DFT results

Zr3Ge3N8 in R3, neutral Ge vacancy, 28-atom cell, from the pure elements; PBE (remark: doubtful: it includes the strain energy of another functional's geometry); formation energy E$_f$ 4.8 eV
RuMoSr2Ba2O8 in Amm2, #38, neutral barium antisite on the strontium site (site 2 of 2), vs. pure elements, 28 atoms/cell; r2SCAN (remark: doubtful: it includes the strain energy of another functional's geometry); formation energy E$_f$ 0.1 eV